Computed values

surface-bound SiCl3F on (210)-oriented HfSi (silicon termination, axial lengths b < c < a) by detailed balance with unit sticking on rev-vdW-DF2 (remark: this method missed its lab check on binding energies) → log10 of the rate constant for desorption in s⁻¹ at 200 °C 10.5, log10 of the rate constant for desorption in s⁻¹ at 300 °C 11.4, log10 of the rate constant for desorption in s⁻¹ at 400 °C 12.0
CO2 adsorbed on Al-terminated Ni2Al3(10-11) by detailed balance with unit sticking on optB88-vdW//rev-vdW-DF2 (remark: the same calculation in rev-vdW-DF2 missed its lab check on binding energies) → log10 of the rate constant for desorption in s⁻¹ at 200 °C -4.4, log10 of the rate constant for desorption in s⁻¹ at 300 °C -0.7, log10 of the rate constant for desorption in s⁻¹ at 400 °C 1.8
N2 on Ir(100) by detailed balance with unit sticking on r2SCAN+rVV10//rev-vdW-DF2 (remark: the same calculation in rev-vdW-DF2 missed its lab check on binding energies) → log10 of the rate constant for desorption in s⁻¹ at 200 °C 7.2, log10 of the rate constant for desorption in s⁻¹ at 300 °C 8.5, log10 of the rate constant for desorption in s⁻¹ at 400 °C 9.5
adsorbed Mo(PF3)6 on the Mo–Si-terminated t-MoSi2(110) surface (t = tetragonal) by detailed balance with unit sticking on r2SCAN+rVV10//rev-vdW-DF2 (remark: the same calculation in rev-vdW-DF2 missed its lab check on binding energies) → log10 of the rate constant for desorption in s⁻¹ at 200 °C 10.1, log10 of the rate constant for desorption in s⁻¹ at 300 °C 11.3, log10 of the rate constant for desorption in s⁻¹ at 400 °C 12.2
SiI3N(CH3)2 on the Si/Ti-terminated (0001) surface of Ti5Si3 by detailed balance with unit sticking on r2SCAN+rVV10//rev-vdW-DF2 (remark: the same calculation in rev-vdW-DF2 missed its lab check on binding energies; run without spin, with rev-vdW-DF2's change with spin added; the program warned about an electronic state) → log10 of the rate constant for desorption in s⁻¹ at 200 °C -1.4, log10 of the rate constant for desorption in s⁻¹ at 300 °C 2.1, log10 of the rate constant for desorption in s⁻¹ at 400 °C 4.6
AlCl2F adsorbed on the Al-terminated NiAl(100) surface by detailed balance with unit sticking on optB88-vdW//rev-vdW-DF2 (remark: the same calculation in rev-vdW-DF2 missed its lab check on binding energies) → log10 of the rate constant for desorption in s⁻¹ at 200 °C -12.3, log10 of the rate constant for desorption in s⁻¹ at 300 °C -7.3, log10 of the rate constant for desorption in s⁻¹ at 400 °C -3.7
CH3F on η2-CuAl(001), Al/Cu termination, axes chosen so that b < c < a by detailed balance with unit sticking on rev-vdW-DF2 (remark: this method missed its lab check on binding energies) → log10 of the rate constant for desorption in s⁻¹ at 200 °C 11.6, log10 of the rate constant for desorption in s⁻¹ at 300 °C 12.0, log10 of the rate constant for desorption in s⁻¹ at 400 °C 12.4
Al(Me-amd)Cl2 on the Al/Ru-terminated RuAl(110) surface, Me-amd: N,N'-dimethylacetamidinate by detailed balance with unit sticking on rev-vdW-DF2 (remark: this method missed its lab check on binding energies) → log10 of the rate constant for desorption in s⁻¹ at 200 °C -3.0, log10 of the rate constant for desorption in s⁻¹ at 300 °C 0.9, log10 of the rate constant for desorption in s⁻¹ at 400 °C 3.7
AlBrCl2 adsorbed on Al-terminated D023-ZrAl3(110) by detailed balance with unit sticking on rev-vdW-DF2 (remark: this method missed its lab check on binding energies) → log10 of the rate constant for desorption in s⁻¹ at 200 °C -6.3, log10 of the rate constant for desorption in s⁻¹ at 300 °C -2.2, log10 of the rate constant for desorption in s⁻¹ at 400 °C 0.6
Ti(CH3)Cl3 adsorbed on the Al-terminated Al3Ti(110) surface by detailed balance with unit sticking on RPBE//rev-vdW-DF2 (remark: the same calculation in rev-vdW-DF2 missed its lab check on binding energies) → log10 of the rate constant for desorption in s⁻¹ at 200 °C 9.7, log10 of the rate constant for desorption in s⁻¹ at 300 °C 11.2, log10 of the rate constant for desorption in s⁻¹ at 400 °C 12.3
Al(CH3)3 on the θ-CuAl2(101) surface terminated by Al and Cu by detailed balance with unit sticking on r2SCAN+rVV10//rev-vdW-DF2 (remark: the same calculation in rev-vdW-DF2 missed its lab check on binding energies; some starts fell apart, so it may be short-lived) → log10 of the rate constant for desorption in s⁻¹ at 200 °C 6.4, log10 of the rate constant for desorption in s⁻¹ at 300 °C 8.3, log10 of the rate constant for desorption in s⁻¹ at 400 °C 9.5
SiHI3 on the Co/Si-terminated (110) surface of CoSi2 by detailed balance with unit sticking on optB88-vdW//rev-vdW-DF2 (remark: the same calculation in rev-vdW-DF2 missed its lab check on binding energies; some starts fell apart, so it may be short-lived) → log10 of the rate constant for desorption in s⁻¹ at 200 °C 5.9, log10 of the rate constant for desorption in s⁻¹ at 300 °C 7.8, log10 of the rate constant for desorption in s⁻¹ at 400 °C 9.2
SiBrI3 on the Si-terminated ZrSi2(021) surface (axes c < a < b) by detailed balance with unit sticking on rev-vdW-DF2 (remark: this method missed its lab check on binding energies; an adsorbed state has a lower form, perhaps behind a barrier; some starts fell apart, so it may be short-lived) → log10 of the rate constant for desorption in s⁻¹ at 200 °C 6.9, log10 of the rate constant for desorption in s⁻¹ at 300 °C 8.5, log10 of the rate constant for desorption in s⁻¹ at 400 °C 9.6
CH3I adsorbed on Ni/Si-terminated NiSi(010) (axes b < a < c) by detailed balance with unit sticking on optB88-vdW//rev-vdW-DF2 (remark: the same calculation in rev-vdW-DF2 missed its lab check on binding energies) → log10 of the rate constant for desorption in s⁻¹ at 200 °C 8.4, log10 of the rate constant for desorption in s⁻¹ at 300 °C 9.5, log10 of the rate constant for desorption in s⁻¹ at 400 °C 10.2
CH2CO on Rh(100) by detailed balance with unit sticking on r2SCAN+rVV10//rev-vdW-DF2 (remark: the same calculation in rev-vdW-DF2 missed its lab check on binding energies) → log10 of the rate constant for desorption in s⁻¹ at 200 °C -9.1, log10 of the rate constant for desorption in s⁻¹ at 300 °C -4.4, log10 of the rate constant for desorption in s⁻¹ at 400 °C -1.1
HCN adsorbed on Pt(111) by detailed balance with unit sticking on rev-vdW-DF2 (remark: this method missed its lab check on binding energies) → log10 of the rate constant for desorption in s⁻¹ at 200 °C 5.1, log10 of the rate constant for desorption in s⁻¹ at 300 °C 7.1, log10 of the rate constant for desorption in s⁻¹ at 400 °C 8.4
Mo(PF3)6 adsorbed on Si-terminated Mo3Si(110) by detailed balance with unit sticking on r2SCAN+rVV10//rev-vdW-DF2 (remark: the same calculation in rev-vdW-DF2 missed its lab check on binding energies) → log10 of the rate constant for desorption in s⁻¹ at 200 °C 11.5, log10 of the rate constant for desorption in s⁻¹ at 300 °C 12.5, log10 of the rate constant for desorption in s⁻¹ at 400 °C 13.2